Na1 O4 Pt3 in Pm-3n, No. 223, Mn_Pt, 1 of 12 replaced | r²SCAN+rVV10 | density of states within about 0.4 eV of the Fermi level: 0.156 states/eV per atom | spin polarisation near the Fermi level: 25.30 % | net spin moment of the cell: 3.568 μB | largest spin moment on one atom: 3.252 μB
Hf (hafnium metal) in Im-3m, No. 229 | LAK | density of states within about 0.4 eV of the Fermi level: 1.903 states/eV per atom
MnTi2O4 in I41/amd, neutral H interstitial, 28-atom cell | DFT (r2SCAN) (remark: doubtful) | density of states within about 0.4 eV of the Fermi level: 0.371 states/eV per atom | spin polarisation near the Fermi level: -4.81 % | net spin moment of the cell: 20.86 μB | largest spin moment on one atom: 4.373 μB
Au2Zn2Al in P2/c | HISS | density of states within about 0.4 eV of the Fermi level: 0.238 states/eV per atom
Nb1 Se4 Te4 W3 in P3m1, No. 156, W_Se× (site 2 of 4), calculated in a cell of 36 atoms | rev-vdW-DF2 | density of states within about 0.4 eV of the Fermi level: 0.360 states/eV per atom
Ag1 Ca6 Ga5 in Cmmm, No. 65, V_Ca× (next to 2 Ag and 6 Ga), calculated in a cell of 36 atoms | DFT (r2SCAN) | density of states within about 0.4 eV of the Fermi level: 0.488 states/eV per atom
NbSn3S7Se in P3m1, In substituting for Sn (site 3 of 3), 1 in 9 | r²SCAN+SOC | density of states within about 0.4 eV of the Fermi level: 0.337 states/eV per atom
In5 Rh1 in I4/mcm, No. 140 | r²SCAN+SOC | density of states within about 0.4 eV of the Fermi level: 0.390 states/eV per atom